Calculated properties

Q: What does v2-sregTM give for LaZn2GeP in Cmcm?
A: The D(E) averaged from about 0.2 eV below to about 0.2 eV above E_F is 0.233 states/eV per atom.

Task: estimate the PBEsol result for tetragonal WCoPt2 in No. 123 (remark: not the ground state).
Answer: D(E) averaged from about 0.2 eV below to about 0.2 eV above E_F 1.365 states/eV per atom, Fermi-surface average of v_F 2.490 10⁵ m/s, spin polarization around the Fermi energy 19.49 %, highest spin moment of any atom 0.358 μB, magnetocrystalline anisotropy energy E_MCA (positive favors an easy axis) 0.208 meV atom⁻¹ and MCA energy density (+ easy axis, − easy plane) 2.403 MJ/m³

Task: estimate the PBEsol result for CsCl-type RuSi.
Answer: heat of formation -0.69 eV atom⁻¹
In experiments on RuSi (phase not stated), the formation enthalpy is -15.9 kcal/mol (298 K).

Task: estimate the r2SCAN result for orthorhombic BaPb3O4 in No. 65.
Answer: average volume per atom 18.6 Å^3/atom

Q: What does r2SCAN give for monoclinic AgCrTe2 in No. 8 (remark: not the ground state)?
A: The average volume per atom is 26.2 Å^3/atom.

Task: estimate the PBEsol result for hexagonal HfNb6P4 in No. 187 (remark: without LO-TO splitting).
Answer: ω_max(Γ) 450 cm^-1

Task: estimate the vdW-DF-cx result for trigonal Mg3Pd4In2 in No. 164 (remark: doubtful: it includes the strain energy of another functional's geometry).
Answer: heat of formation -0.59 eV atom⁻¹

Q: What does r2SCAN give for tetragonal Ag3TlGa2S6 in No. 82?
A: The bulk elastic modulus is 62 GPa.